Pb2AlGa3O8 (space group P1) was studied in LDA, where its formation enthalpy equals -2.11 eV atom⁻¹.
the orthorhombic ordered InSe0.5S0.5 (100) surface (space group Pmn21) (4.1 Å film) was studied in BLYP+D3 (remark: doubtful: it includes the strain energy of another functional's geometry), where its E_surf equals 0.46 J/m^2.
the trigonal NaSbTe2 (11-20) surface (space group P3m1) (13.0 Å film) was studied in PBEsol (remark: doubtful: the cells may differ in a second way, such as a distortion that only some of them made, so their differences needn't come from the stated change), where its E_surf equals 0.09 J/m^2.
the orthorhombic nickel germanide (010) surface (space group Pnma) (7.0 Å film) was studied in PBE, where its E_surf equals 1.42 J/m^2.
Within PBEsol, a neutral O_{i} center in rhombohedral ordered Al0.2Sc0.8N (space group R-3m) (40-atom cell, from the pure elements) (remark: doubtful: it includes the strain energy of another functional's geometry) is found to have a formation energy E_f of 0.42 eV.
Within LDA, a N_{S} center (next to 1 Hg and 3 Mg) in rhombohedral ordered Mg0.5Hg0.5S (space group R3m) (under +1.5% of biaxial strain in the (0001) plane ({111} on the underlying cubic axes), 25% N) is found to have a net spin magnetization integrated over the cell of 1 Bohr magnetons.
Within PBE, the monoclinic CdMgO6Zn4 (010) surface (space group Cm) (10.0 Å film) is found to have an average nearest-neighbor distance ⟨dNN⟩ of 1.967 Å, an extent of the slab's atomic coordinates along the surface normal of 8.853 Å and a shortest interatomic distance of 1.871 Å.
Within PBE, a free-standing 2D crystal of molybdenum(IV) sulfide is found to have an E_vac − E_VBM of 5.95 eV.
Within PBE, the hcp aluminum (0001) surface (11.7 Å film) is found to have an E_surf of 0.77 J/m^2. Experimentally, Al (fcc, Fm-3m) has a mean surface energy of 1.14 J/m².
A neutral Si interstitial in PtPdSi (space group F-43m) (24-atom cell, from the pure elements) was studied in PBE, where its formation energy E_f equals 1.77 eV.
Within r²SCAN, monoclinic manganese(II) selenide (space group C2/m) (under +2% of biaxial strain in the (11-20) plane) is found to have a maximum site-projected spin moment of 4.307 Bohr magnetons.
Within PBEsol, a (100)-oriented slab of stannic oxide (about 12 Å thick) is found to have an electron affinity of 6.60 eV.
the orthorhombic silicon dioxide (100) surface (space group Pna21) (5.1 Å film) was studied in PBEsol, where its average nearest-neighbor distance ⟨dNN⟩ equals 1.624 Å and its shortest interatomic distance equals 1.605 Å.
A sheet of ZnGeCl6 was studied in PBE, where its E_vac − E_VBM equals 7.75 eV.
Within r²SCAN, Hf (space group P6/mmm) is found to have a density of states N(E) averaged over approximately EF ± 0.4 eV of 0.770 states/eV per atom.
Within LDA, the C54 titanium disilicide (010) surface (10.2 Å film) is found to have a density of states N(E) averaged over approximately EF ± 0.2 eV of 0.569 states/eV per atom.